Calculations on Rb2S5 [P212121] with r²SCAN+rVV10 yield a density-of-states mass of conduction electrons of 2.7 m_0, an effective density of states in the conduction band at 300 K of 1.1e+20 cm^-3, a splitting between the lowest and second-lowest conduction bands of 0.00 eV, a hole effective mass m_h* of 6.2 m_0, a density of states effective mass of holes of 7.1 m_0 and a 300 K effective density of valence-band states N_V of 4.7e+20 cm^-3.